Within harmonic transition-state theory on rev-vdW-DF2, the reaction Ru(C2H5)Cp(CO)2* → Ru(C2H4)Cp(CO)2* + H* on Ru(0001) (remark: this method missed its lab check on barriers) is found to have a log10 of the forward rate constant in s⁻¹ (200 °C) of 7.1, a log10 of the forward rate constant in s⁻¹ (300 °C) of 8.1, a log10 of the forward rate constant in s⁻¹ (400 °C) of 8.8, a log10 of the backward rate constant in s⁻¹ (300 °C, per site at unit coverages) of -6.8 and a log10 of the reaction probability per collision from the gas (300 °C) of 0.0. CH₃O* → CH₃* + O* on the Si-terminated CoSi₂(111) surface was studied in harmonic transition-state theory on rev-vdW-DF2 (remark: this method missed its lab check on barriers), where its log10 of the forward rate constant in s⁻¹ (200 °C) equals -6.3, its log10 of the forward rate constant in s⁻¹ (300 °C) equals -3.0, its log10 of the forward rate constant in s⁻¹ (400 °C) equals -0.6 and its log10 of the backward rate constant in s⁻¹ (300 °C, per site at unit coverages) equals -5.6. the reaction Mo(Cp)* → Mo* + (Cp)* on Si-terminated hexagonal MoSi2(10-11) was studied in harmonic transition-state theory on rev-vdW-DF2 (remark: this method missed its lab check on barriers; only an estimate, as no saddle converged), where its log10 of the forward rate constant in s⁻¹ (200 °C) equals -13.5, its log10 of the forward rate constant in s⁻¹ (300 °C) equals -8.9, its log10 of the forward rate constant in s⁻¹ (400 °C) equals -5.7 and its log10 of the backward rate constant in s⁻¹ (300 °C, per site at unit coverages) equals 9.5. Within harmonic transition-state theory on optB88-vdW//rev-vdW-DF2, the dissociation of SiClN(C(CH₃)(NCH₃))(CH₃)* into SiN(C(CH₃)(NCH₃))(CH₃)* and Cl* on Si-terminated IrSi(011) (b < a < c setting) (remark: the same calculation in rev-vdW-DF2 missed its lab check on barriers; the saddle has no imaginary mode on a rigid slab) is found to have a log10 of the forward rate constant in s⁻¹ (200 °C) of 6.2, a log10 of the forward rate constant in s⁻¹ (300 °C) of 7.2, a log10 of the forward rate constant in s⁻¹ (400 °C) of 8.0 and a log10 of the backward rate constant in s⁻¹ (300 °C, per site at unit coverages) of 6.8. Within harmonic transition-state theory on RPBE//rev-vdW-DF2, CF₃C(O)O(ads) → CF₃CO(ads) + O(ads) on the Rh(211) surface is found to have a log10 of the forward rate constant in s⁻¹ (200 °C) of -8.1, a log10 of the forward rate constant in s⁻¹ (300 °C) of -4.6, a log10 of the forward rate constant in s⁻¹ (400 °C) of -2.0 and a log10 of the backward rate constant in s⁻¹ (300 °C, per site at unit coverages) of 0.9. the reaction MoO2I2* + Si(CH3)3* → MoO2I* + SiI(CH3)3* on Mo(110) was studied in harmonic transition-state theory on optB88-vdW//rev-vdW-DF2 (remark: the same calculation in rev-vdW-DF2 missed its lab check on barriers), where its log10 of the forward rate constant in s⁻¹ (200 °C, per site at unit coverages) equals -9.0, its log10 of the forward rate constant in s⁻¹ (300 °C, per site at unit coverages) equals -4.9 and its log10 of the forward rate constant in s⁻¹ (400 °C, per site at unit coverages) equals -2.0. BHF(ads) → BH(ads) + F(ads) on the Ir(211) surface was studied in harmonic transition-state theory on optB88-vdW//rev-vdW-DF2 (remark: the same calculation in rev-vdW-DF2 missed its lab check on barriers), where its log10 of the forward rate constant in s⁻¹ (200 °C) equals 2.6, its log10 of the forward rate constant in s⁻¹ (300 °C) equals 4.3, its log10 of the forward rate constant in s⁻¹ (400 °C) equals 5.4 and its log10 of the backward rate constant in s⁻¹ (300 °C, per site at unit coverages) equals 4.4. Within harmonic transition-state theory on RPBE//rev-vdW-DF2, the reaction CH2N* → HCN* + H* on Si-terminated C49-TiSi2(021) (axes a < c < b) is found to have a log10 of the forward rate constant in s⁻¹ (200 °C) of 4.6, a log10 of the forward rate constant in s⁻¹ (300 °C) of 6.1, a log10 of the forward rate constant in s⁻¹ (400 °C) of 7.1 and a log10 of the backward rate constant in s⁻¹ (300 °C, per site at unit coverages) of 7.5. *SiCl₂F → *SiCl₂ + *F on t-WSi₂(112) (tetragonal phase, Si-terminated) was studied in harmonic transition-state theory on r²SCAN+rVV10//rev-vdW-DF2 (remark: the same calculation in rev-vdW-DF2 missed its lab check on barriers), where its log10 of the forward rate constant in s⁻¹ (200 °C) equals 2.3, its log10 of the forward rate constant in s⁻¹ (300 °C) equals 4.0, its log10 of the forward rate constant in s⁻¹ (400 °C) equals 5.3 and its log10 of the backward rate constant in s⁻¹ (300 °C, per site at unit coverages) equals 1.1. the reaction Ta(N(CH3)2)3(NH2)* → Ta(HN(CH3)2)(N(CH3)2)2(NH)* on N-terminated ε-TaN(10-11) was studied in harmonic transition-state theory on optB88-vdW//rev-vdW-DF2 (remark: the same calculation in rev-vdW-DF2 missed its lab check on barriers), where its log10 of the forward rate constant in s⁻¹ (200 °C) equals -4.5, its log10 of the forward rate constant in s⁻¹ (300 °C) equals -1.2, its log10 of the forward rate constant in s⁻¹ (400 °C) equals 1.1 and its log10 of the backward rate constant in s⁻¹ (300 °C) equals -4.0. the reaction NbCp2* → Nb(cyclo[CCHCHCHCH])(Cp)* + H* on Si-terminated NbSi2(10-12) was studied in harmonic transition-state theory on optB88-vdW//rev-vdW-DF2 (remark: the same calculation in rev-vdW-DF2 missed its lab check on barriers), where its log10 of the forward rate constant in s⁻¹ (200 °C) equals 12.1, its log10 of the forward rate constant in s⁻¹ (300 °C) equals 12.4, its log10 of the forward rate constant in s⁻¹ (400 °C) equals 12.6 and its log10 of the backward rate constant in s⁻¹ (300 °C, per site at unit coverages) equals 4.4. Within harmonic transition-state theory on rev-vdW-DF2, the reaction Si2* → 2 Si* on Si-terminated PtSi(011) (axes b < a < c) (remark: this method missed its lab check on barriers) is found to have a log10 of the forward rate constant in s⁻¹ (200 °C) of 6.9, a log10 of the forward rate constant in s⁻¹ (300 °C) of 8.0, a log10 of the forward rate constant in s⁻¹ (400 °C) of 8.7 and a log10 of the backward rate constant in s⁻¹ (300 °C, per site at unit coverages) of 10.1. Within harmonic transition-state theory on RPBE//rev-vdW-DF2, the surface reaction C5H5* → cyclo[CCHCHCHCH]* + H* over W(110) is found to have a log10 of the forward rate constant in s⁻¹ (200 °C) of 5.1, a log10 of the forward rate constant in s⁻¹ (300 °C) of 6.6, a log10 of the forward rate constant in s⁻¹ (400 °C) of 7.6 and a log10 of the backward rate constant in s⁻¹ (300 °C, per site at unit coverages) of 3.4. the reaction dmap* → CH3CHCH2N(CH3)CH3* + O* on Ni/Si-terminated NiSi(111) (dmap: 1-dimethylamino-2-propoxide) was studied in harmonic transition-state theory on optB88-vdW//rev-vdW-DF2 (remark: the same calculation in rev-vdW-DF2 missed its lab check on barriers; further bonds break past the saddle), where its log10 of the forward rate constant in s⁻¹ (200 °C) equals 3.3, its log10 of the forward rate constant in s⁻¹ (300 °C) equals 5.1, its log10 of the forward rate constant in s⁻¹ (400 °C) equals 6.3 and its log10 of the backward rate constant in s⁻¹ (300 °C, per site at unit coverages) equals -5.9.